formula & space group & system & theory & calculated largest Eg near the Fermi energy [eV] & calculated energy gap between occupied and unoccupied states [eV] \\
\hline
Al₇P₄As₃ & R3m, #160 & neutral Vac_{P} (site 2 of 4), calculated in a cell of 42 atoms & PBE & 0.556 & 0.000 \\
ScInO₃ & R3c, #161 & neutral Vac_{O}, calculated in a cell of 40 atoms & PBE & 1.969 & 1.969 \\